DFT results

crystal; symmetry; functional; remark; CaPdAg–SrPdAg mixing energy (Imma endmembers as reference) [meV/atom]
SrCaPd2Ag2; Imm2; LAK; doubtful: it includes the strain energy of another functional's geometry; 1.157